Computed values

COSe (space group R3m, rhombohedral), +3% biaxial strain parallel to (10-10)
functional: HSE06+D3
remark: doubtful
harmonic average of the effective mass of holes over crystal directions: 2.781 m_e

Cs4ZnCdSb2H2 (space group Pm), -1% uniaxial strain along [001]
functional: DFT-r2SCAN
remark: doubtful
harmonic average of the effective mass of holes over crystal directions: 0.415 m_e

Cs<sub>3</sub>Rb<sub>2</sub>CuSbP (space group R3m, rhombohedral)
functional: DFT-PBEsol
harmonic average of the effective mass of holes over crystal directions: 0.991 m_e

LaGaB<sub>2</sub>O<sub>6</sub> (space group R-3, rhombohedral), using the YGaB<sub>2</sub>O<sub>6</sub> cell parameters
functional: DFT-PBEsol
remark: doubtful
harmonic average of the effective mass of holes over crystal directions: 2.171 m_e

In<sub>5</sub>GaAlN<sub>7</sub> (space group R3m, rhombohedral), under uniaxial strain of -1.5% in the [0001] direction, other dimensions fixed
functional: DFT-PBEsol
remark: doubtful
harmonic average of the effective mass of holes over crystal directions: 0.657 m_e

C<sub>2</sub>H<sub>4</sub>N<sub>2</sub>Te<sub>2</sub> (space group P2<sub>1</sub>/c, monoclinic)
functional: r2SCAN+D3(BJ)
remark: doubtful
harmonic average of the effective mass of holes over crystal directions: 1.046 m_e

KCaHgSb (space group P-43m)
functional: TASK
remark: doubtful
harmonic average of the effective mass of holes over crystal directions: 0.423 m_e

LiP<sub>3</sub>O<sub>8</sub> (space group C2/m, monoclinic)
functional: DFT-r2SCAN
harmonic average of the effective mass of holes over crystal directions: 1.733 m_e
median energy of optical transitions: 13.84 eV

C<sub>6</sub>H<sub>6</sub>S<sub>6</sub> (space group P2<sub>1</sub>/c, monoclinic)
functional: rVV10
harmonic average of the effective mass of holes over crystal directions: 3.497 m_e

Mg<sub>4</sub>Zn<sub>3</sub>O<sub>7</sub> (space group R-3m, rhombohedral), -1% biaxial strain parallel to (0001)
functional: DFT-r2SCAN
harmonic average of the effective mass of holes over crystal directions: 1.232 m_e
elastic strain energy: 2.452 meV per atom
mean in-plane normal stress in the tension-positive convention: -4.018 GPa

C<sub>10</sub>H<sub>6</sub>Te<sub>2</sub> (space group P-1, triclinic), -3.6% biaxial strain parallel to (001)
functional: r2SCAN+D4+SOC
harmonic average of the effective mass of holes over crystal directions: 1.597 m_e

CaF<sub>2</sub> (space group Fm-3m, cubic), -1% strain applied along the [111] axis
functional: TASK
harmonic average of the effective mass of holes over crystal directions: 2.129 m_e